Computed values

3C-carborundum (space group F-43m, #216), complex of P incorporated on the Si sublattice and B incorporated on the C sublattice, 3C polytype, charge +1, spin 1/2, about Cs symmetry, nucleus: C with 4 Si at 1.88 to 1.89 Å, 3.08 Å from the atom with the most spin, mean of 2 alike | HSE06 (remark: probably depends on the cell's size) | ¹³C Fermi contact term a 2.23 MHz | b(¹³C) (where A∥ = a + 2b) 2.45 MHz | net spin within the atom's Voronoi cell 0.021 electrons | s-orbital spin population in the atom's PAW sphere 0.001 electrons | p-orbital spin population in the atom's PAW sphere 0.013 electrons
C (space group Fd-3m), S on C's site next to S on C's site, charge +1, spin 1/2, about C2h symmetry, nucleus: C with 3 C at 1.47 to 1.55 Å and 1 S at 1.67 Å, 1.67 Å from the atom with the most spin, mean of 2 alike | DD-PBE0 on HSE06 geometries | ¹³C Fermi contact term a -4.60 MHz | b(¹³C) (where A∥ = a + 2b) -0.87 MHz | net spin within the atom's Voronoi cell 0.004 electrons